First-principles data

[ωB97M-V//ωB97X-D3(BJ)] gaseous Mo(NCMe)2, name: bis(acetonitrile)molybdenum: molybdenum 4d content of the orbital containing the added electron in the relaxed negative ion = 60 %, molybdenum 5s content of the orbital containing the added electron in the relaxed negative ion = 22 %, nitrogen 2p content of the orbital containing the added electron in the relaxed negative ion = 14 %, rms radius of the anion orbital holding the extra electron after geometry relaxation = 1.7 Å